We ran r2SCAN meta-GGA on post-perovskite sodium magnesium fluoride and found that its electron mass (along a) is 0.54 m_e, its electron mass (along b) is 0.55 m_e and its electron mass (along c) is 0.56 m_e.
When scheelite CsRuO4 is calculated with r2SCAN meta-GGA, the electron mass (in the ab plane) is 7.3 m_e and the electron mass (along c) is 6.1 m_e.
When BaCrSn2F8 (P-1, no. 2) is calculated with r2SCAN+U+rVV10, the electron mass (at 4° from the normal to the ac plane) is 0.63 m_e, the electron mass (at 5° from the normal to the bc plane) is 0.95 m_e and the electron mass (at 3° from c) is 1.2 m_e.
We ran r2SCAN+rVV10 on ordered In0.25Ga0.25Al0.5Cl2 (P-3m1, no. 164) and found that its electron mass (in the ab plane) is 0.70 m_e and its electron mass (along c) is 3.8 m_e.
When BaCd2(AsO4)2 (R-3, no. 148) is calculated with r2SCAN meta-GGA, the electron mass (in the ab plane) is 0.34 m_e and the electron mass (along c) is 0.43 m_e.
We ran r2SCAN+rVV10 on CaSn2Br6 (C2/m, no. 12) and found that its electron mass (along b) is 0.30 m_e, its electron mass (at 9° from the normal to the bc plane) is 0.85 m_e and its electron mass (at 9° from c) is 1.8 m_e.
When Bi3Te2Cl10 (P-1, no. 2) is calculated with r2SCAN+rVV10, the electron mass (normal to the ac plane) is 11 m_e.
When C9H10BrNO4S (P-1, no. 2) is calculated with r2SCAN+rVV10, the electron mass (at 22° from [1−10]) is 2.9 m_e, the electron mass (at 16° from [110]) is 10 m_e and the electron mass (at 5° from the normal to the ab plane) is 39 m_e.
When C15H9BrN2O3S (P-1, no. 2) is calculated with r2SCAN+rVV10, the electron mass (at 10° from [1−10]) is 2.2 m_e, the electron mass (at 7° from [110]) is 12 m_e and the electron mass (at 5° from the normal to the ab plane) is 25 m_e.
When RbNiCrCl6 (P312) is calculated with r2SCAN+U+rVV10, the electron mass (in the ab plane) is 18 m_e and the electron mass (along c) is 14 m_e.
When CuMgScTe3 (P21/m, no. 11) is calculated with r2SCAN+rVV10, the electron mass (along a) is 0.32 m_e, the electron mass (along b) is 0.35 m_e and the electron mass (normal to the ab plane) is 18 m_e.
When Cs3Pm2ErTe6 (C2/m, no. 12) is calculated with r2SCAN+rVV10, the electron mass (along b) is 0.41 m_e, the electron mass (along a) is 0.41 m_e and the electron mass (normal to the ab plane) is 0.62 m_e.
When KCdAu3(CN)6 (P312) is calculated with r2SCAN meta-GGA, the electron mass (in the ab plane) is 0.28 m_e and the electron mass (along c) is 2.3 m_e.
When MgBeS2 (Cm) is calculated with r2SCAN meta-GGA, the electron mass (at 3° from the normal to the ab plane) is 0.45 m_e, the electron mass (along b) is 0.46 m_e and the electron mass (at 3° from a) is 0.54 m_e.
When MoO3-II (P21/m) is calculated with r2SCAN+rVV10, the electron mass (along a) is 0.60 m_e and the electron mass (along b) is 0.91 m_e.
When layered LiCrO2 (R-3m) is calculated with r2SCAN+U, the electron mass (in the ab plane) is 2.9 m_e and the electron mass (along c) is 14 m_e.
We ran r2SCAN+U+rVV10 on Na5CrCl8 (Cmmm) and found that its electron mass (along a) is 12 m_e, its electron mass (along b) is 19 m_e and its electron mass (along c) is 23 m_e.
We ran r2SCAN meta-GGA on Cd2ZnTeO6 (R3, no. 146) and found that its electron mass (in the ab plane) is 0.22 m_e and its electron mass (along c) is 0.23 m_e.
When NpH2Br8 (C2/m, no. 12) is calculated with r2SCAN+rVV10, the electron mass (along a) is 2.6 m_e and the electron mass (along b) is 7.1 m_e.
When orthorhombic chromium molybdate is calculated with r2SCAN+U, the electron mass (along b) is 2.4 m_e and the electron mass (along c) is 22 m_e.
When YMnInS3 (Pnma, no. 62) is calculated with r2SCAN+rVV10, the electron mass (along c) is 1.3 m_e, the electron mass (along b) is 2.0 m_e and the electron mass (along a) is 3.6 m_e.
When LaBiSe3 (P21/m, no. 11) is calculated with r2SCAN+rVV10, the electron mass (along b) is 0.34 m_e, the electron mass (at 11° from a) is 0.58 m_e and the electron mass (at 11° from the normal to the ab plane) is 1.3 m_e.
When Nd4Ni3O8 (I4/mmm) is calculated with r2SCAN+U, the electron mass (in the ab plane) is 1.7 m_e and the electron mass (along c) is 9.2 m_e.
When LiY4AgO8 (Cmmm, no. 65) is calculated with r2SCAN meta-GGA, the electron mass (along c) is 0.95 m_e and the electron mass (along a) is 0.95 m_e.